Simulation summary

1. HfTiCo3GeSi3 [Pm]: rSCAN (remark: doubtful: it includes the strain energy of another functional's geometry) formation energy referenced to the Amm2 phases of Ti$_{2}$Co$_{3}$GeSi$_{3}$ and Hf$_{2}$Co$_{3}$GeSi$_{3}$ -0.768 meV per atom